Simulation summary

| Compound | Symmetry | Case | Functional | Formation energy E_f [eV] |
|---|---|---|---|---|
| Ti2PdSi2 | C2/m | neutral missing Ti atom (site 1 of 2), 30-atom cell, μi = μi(pure element) | r²SCAN | 2.69 |